Simulation summary

Task: estimate the DFT (PBEsol) result for CoNbGe (Pnma) (ε_[001] = +0.75%, uniaxial).
Answer: mean density of states in a window of roughly ±0.4 eV centred on EF 0.616 states/eV per atom, strain energy 0.575 meV per atom and tension-positive uniaxial stress 1.870 GPa

Task: estimate the DFT (LDA) result for Mo5W2Ta (P4_2/mmc).
Answer: mean density of states in a window of roughly ±0.4 eV centred on EF 0.506 states/eV per atom

Task: estimate the mBEEF result for Ni4Pt2PdFe (P-4m2) (at 3 GPa).
Answer: mean density of states in a window of roughly ±0.4 eV centred on EF 0.773 states/eV per atom, spin polarization near the Fermi level -59.26 % and maximum spin magnetic moment on a single atom 3.230 μ_B

Q: What does MS1 give for MgYPd (Pnma)?
A: The mean density of states in a window of roughly ±0.4 eV centred on EF is 0.616 states/eV per atom and the structural energy difference relative to the P-62m form is 3.27 meV per atom.

Q: What does DFT (PBEsol) give for NiW5Nb6 (Immm)?
A: The mean density of states in a window of roughly ±0.4 eV centred on EF is 0.735 states/eV per atom, the arithmetic mean of the Voigt and Reuss shear moduli is 93.84 GPa, the isotropic Young's modulus in the Voigt–Reuss–Hill (VRH) scheme is 249.0 GPa, the VRH Poisson's ratio is 0.327, the polycrystalline longitudinal sound velocity is 5.264 km/s and the transverse acoustic velocity vT in polycrystalline form is 2.672 km/s.

Q: What does BEEF-vdW give for NiSi2P3 (Cm) (Cm ordering)?
A: The mean density of states in a window of roughly ±0.4 eV centred on EF is 0.322 states/eV per atom and the E − E(Imm2 ordering) is 53.24 meV per atom.

Task: estimate the DFT (r2SCAN) result for ordered Ag2In0.5Ga0.5 (Cmcm).
Answer: mean density of states in a window of roughly ±0.4 eV centred on EF 0.227 states/eV per atom

Task: estimate the HSEsol result for FeTaTe2 (P3m1) (spin-parallel state).
Answer: mean density of states in a window of roughly ±0.4 eV centred on EF 0.297 states/eV per atom, spin polarization near the Fermi level -88.58 % and maximum spin magnetic moment on a single atom 2.052 μ_B

Task: estimate the DFT (r2SCAN) result for Ba3Bi2C7 (I4/mmm).
Answer: mean density of states in a window of roughly ±0.4 eV centred on EF 0.828 states/eV per atom

Task: estimate the mBEEF result for Sn2CuNi8Pd (P3m1).
Answer: mean density of states in a window of roughly ±0.4 eV centred on EF 1.062 states/eV per atom

Q: What does hybrid DFT (HSE06) give for PtCoMg4Ba2 (Amm2) (Amm2 ordering, 67% unlike pairs)?
A: The mean density of states in a window of roughly ±0.4 eV centred on EF is 0.494 states/eV per atom, the spin polarization near the Fermi level is -0.02 % and the maximum spin magnetic moment on a single atom is 1.971 μ_B.

Q: What does vdW-DF3-opt1 give for 4Hb-tantalum disulfide (under biaxial strain of +1.5% in the (0001) plane)?
A: The mean density of states in a window of roughly ±0.4 eV centred on EF is 0.546 states/eV per atom, the strain energy is 6.166 meV per atom and the mean in-plane stress σ∥ (positive = tensile) is 3.506 GPa.

Q: What does DFT (PBEsol) give for Ba6Re2N6O (R-3) (+1.6% biaxial strain in the (0001) plane) (remark: doubtful)?
A: The mean density of states in a window of roughly ±0.4 eV centred on EF is 0.503 states/eV per atom.

Task: estimate the v2-sregTM result for Al2In3B2N7 (I4mm).
Answer: mean density of states in a window of roughly ±0.4 eV centred on EF 0.146 states/eV per atom

Q: What does DFT (r2SCAN) give for V3Cr4 (R-3) (+0.5% uniaxial strain along [0001])?
A: The mean density of states in a window of roughly ±0.4 eV centred on EF is 0.872 states/eV per atom, the strain energy is 0.115 meV per atom and the tension-positive uniaxial stress is 0.564 GPa.

Q: What does hybrid DFT (HSE06) give for In2Fe5Si (Fmmm) (remark: not the ground state)?
A: The mean density of states in a window of roughly ±0.4 eV centred on EF is 0.315 states/eV per atom, the spin polarization near the Fermi level is -31.59 % and the maximum spin magnetic moment on a single atom is 3.039 μ_B.

Task: estimate the DFT (PBEsol) result for Ir2RuWO8 (Cmm2).
Answer: mean density of states in a window of roughly ±0.4 eV centred on EF 0.500 states/eV per atom

Task: estimate the rVV10 result for ordered NbS0.5Se0.5Te (P3m1) (under biaxial strain of -0.5% in the (0001) plane).
Answer: mean density of states in a window of roughly ±0.4 eV centred on EF 0.798 states/eV per atom, strain energy 0.575 meV per atom and mean in-plane stress σ∥ (positive = tensile) -0.756 GPa

Q: What does PBEsol+D3(BJ) give for InSbSe4 (P-1)?
A: The mean density of states in a window of roughly ±0.4 eV centred on EF is 0.356 states/eV per atom.

Q: What does DFT (r2SCAN) give for HfNb2Pd15Si3 (Cmmm) (+1.6% uniaxial strain along [010])?
A: The mean density of states in a window of roughly ±0.4 eV centred on EF is 0.601 states/eV per atom, the strain energy is 2.102 meV per atom and the tension-positive uniaxial stress is 2.684 GPa.

Task: estimate the DFT (PBEsol) result for Ni8IrCoNb2 (P-4m2) (ε_[100] = +0.8%, uniaxial).
Answer: mean density of states in a window of roughly ±0.4 eV centred on EF 1.095 states/eV per atom, spin polarization near the Fermi level -27.46 %, maximum spin magnetic moment on a single atom 1.452 μ_B, strain energy 0.681 meV per atom and tension-positive uniaxial stress 2.516 GPa

Q: What does HISS give for Al4Pd2Mn (R-3m) (AFM stacking of FM (10-11) layers)?
A: The mean density of states in a window of roughly ±0.4 eV centred on EF is 0.251 states/eV per atom and the maximum spin magnetic moment on a single atom is 3.968 μ_B.

Task: estimate the PBEsol+SOC result for Ni2PtFe2Mn (P4mm) (remark: doubtful).
Answer: mean density of states in a window of roughly ±0.4 eV centred on EF 0.971 states/eV per atom, maximum spin magnetic moment on a single atom 3.158 μ_B and largest absolute orbital contribution to an atom's magnetic moment 0.064 μ_B

Q: What does DFT (PBEsol) give for W3C (tritungsten carbide) (Pnma) (at the lattice parameters of Cr3C)?
A: The mean density of states in a window of roughly ±0.4 eV centred on EF is 0.380 states/eV per atom, the arithmetic mean of the Voigt and Reuss shear moduli is 343.8 GPa, the isotropic Young's modulus in the Voigt–Reuss–Hill (VRH) scheme is 930.0 GPa, the VRH Poisson's ratio is 0.353, the polycrystalline longitudinal sound velocity is 7.802 km/s and the transverse acoustic velocity vT in polycrystalline form is 3.722 km/s.

Task: estimate the DFT (PBEsol) result for ScCu4P2 (P42/mnm).
Answer: mean density of states in a window of roughly ±0.4 eV centred on EF 0.289 states/eV per atom

Task: estimate the DFT (PBEsol) result for ordered Ta0.5Nb0.5Al3 (Amm2).
Answer: mean density of states in a window of roughly ±0.4 eV centred on EF 0.172 states/eV per atom and E − E(P4/mmm ordering) -0.151 meV per atom

Task: estimate the OFR2 result for InHf4C3 (P6_3/mmc).
Answer: mean density of states in a window of roughly ±0.4 eV centred on EF 0.211 states/eV per atom

Task: estimate the OFR2 result for ZrCr4Se8 (P-3m1) (under biaxial strain of +1.5% in the (0001) plane).
Answer: mean density of states in a window of roughly ±0.4 eV centred on EF 0.346 states/eV per atom, spin polarization near the Fermi level 59.73 % and maximum spin magnetic moment on a single atom 2.910 μ_B

Q: What does DFT (LDA) give for CrVN (P-31m)?
A: The mean density of states in a window of roughly ±0.4 eV centred on EF is 0.922 states/eV per atom.

Task: estimate the DFT (PBEsol) result for Pb3Be4S3Te4 (R3m).
Answer: mean density of states in a window of roughly ±0.4 eV centred on EF 0.235 states/eV per atom

Task: estimate the MS-B86bl result for CoFeMn3Ge3 (P6_322).
Answer: mean density of states in a window of roughly ±0.4 eV centred on EF 0.629 states/eV per atom, spin polarization near the Fermi level -46.38 % and maximum spin magnetic moment on a single atom 3.208 μ_B

Q: What does hybrid DFT (HSE06) give for Ni7CoB4 (Cmm2)?
A: The mean density of states in a window of roughly ±0.4 eV centred on EF is 0.243 states/eV per atom, the spin polarization near the Fermi level is -7.54 % and the maximum spin magnetic moment on a single atom is 2.054 μ_B.